CaO2 in Immm, -0.75% biaxial strain in the (100) plane / LDA / atomic volume: 11.9 Å³ per atom
tetragonal SrMgAgSn₂ in I4̄m2, -1.5% uniaxial strain along [001] / HSE03 / density of states N(E) averaged over approximately EF ± 0.2 eV: 0.204 states/eV per atom / strain-induced change in total energy: 1.611 meV atom⁻¹ / uniaxial stress σ (positive in tension): -1.266 GPa
tetragonal Zr₃AgZn₂ in P4/mmm, +1.6% biaxial strain in the (001) plane, other dimensions held / r²SCAN+rVV10 / density of states N(E) averaged over approximately EF ± 0.2 eV: 0.641 states/eV per atom / strain-induced change in total energy: 7.113 meV atom⁻¹ / average of the two in-plane principal stresses (tension taken as positive): 3.577 GPa
trigonal In₅GaP₄Sb₂ in P3m1 / PBEsol / ΔEf: -0.11 eV per atom
trigonal Al₆P₂AsSb₃ in P3m1, on the lattice of Ga6P2AsSb3 / HSE06 / computed VBM–CBM gap: 0.96 eV
cubic Ba₃InO in Pm3̄m / r²SCAN / ν (Hill average): 0.303 / longitudinal wave velocity of the polycrystalline aggregate: 3.227 km/s / vt (polycrystal): 1.714 km/s / θD from the mean sound velocity: 177.2 K
ScAu4In in Cmmm / r²SCAN / electron-phonon mass enhancement parameter λ: 0.320 / electronic MFP λe (T = 300 K): 10.18 nm
hexagonal Sc₂SbBi in P6₃/mmc, +1.5% biaxial strain in the (0001) plane / LDA / density of states N(E) averaged over approximately EF ± 0.2 eV: 0.242 states/eV per atom / strain-induced change in total energy: 3.676 meV atom⁻¹ / average of the two in-plane principal stresses (tension taken as positive): 1.510 GPa
monoclinic ordered LiZnAs₀.₅P₀.₅ in Cm, -1.2% uniaxial strain along [100] / SevenNet-l3i5 (machine-learned potential) / atomic volume: 16.1 Å³ per atom
brownmillerite-type Sr₂In₂O₅, +1.6% uniaxial strain along [100] / HSE06 / computed VBM–CBM gap: 2.26 eV
monoclinic ordered Al₀.₅In₀.₅As₀.₂₅Sb₀.₇₅ in C2 / PBEsol / me*: 0.04 m₀
ZnCdGa4O8 in C2/m, +3.6% shear strain between [001] and [010] / r²SCAN (remark: without LO-TO splitting) / highest Γ-point phonon frequency: 701 cm⁻¹
trigonal Ta₂C in P3̄1m / PBEsol / resistivity ρ at 300 K: 29.0 μΩ cm [measured: Ta2C (hexagonal): resistivity = 80 μΩ cm]
rhombohedral VFe₄AlSi₂ in R3̄m, -0.75% biaxial strain in the (10-10) plane / r²SCAN / strain-induced change in total energy: 2.122 meV atom⁻¹ / average of the two in-plane principal stresses (tension taken as positive): -4.306 GPa
tetragonal TiCu₃Zn₄ in P4/mmm / SevenNet-l3i5 (machine-learned potential) (remark: doubtful: it relaxed to a cell whose proportions differ from the given one's by over 8%) / K0: 115 GPa
tetragonal GdNbO₄ in I4₁/amd, on the lattice of GdVO4 / PBEsol (remark: without LO-TO splitting) / highest Γ-point phonon frequency: 958 cm⁻¹